At the GGA-PBEsol level, Cd$_2$InVAs$_4$ (space group I$\bar{4}$, no. 82) shows a bulk elastic modulus of 60 GPa.
At the PET-OMAD-S+D3(BJ) (machine-learned potential) level, C$_{22}$H$_{18}$N$_2$O$_2$S$_4$ (space group P2$_1$/c, no. 14) (at 2 GPa) (remark: doubtful: it relaxed to a cell whose proportions differ from the given one's by over 8%) shows a lowest Γ-point phonon frequency excluding acoustic modes (imaginary reported as negative) of 32.61 cm^-1.
At the r²SCAN level, MgZnSe2 (space group R3m) shows a volume per atom of 24.5 Å³/atom.
At the r²SCAN level, SnSi$_2$O$_6$ (space group C222, no. 21) (+2.4% biaxial strain in the (001) plane) shows an electron effective mass m* of 0.62 m_e.